Li3NiC4 (space group Immm) was studied in PBEsol, where its crystal density equals 2.685 g cm⁻³, its average nearest-neighbor distance ⟨d_NN⟩ equals 1.731 Å, its cell length a equals 3.417 Å, its b-axis lattice constant equals 4.210 Å, its c-axis lattice parameter equals 10.97 Å and its mean first-shell distance at the Li site equals 2.295 Å.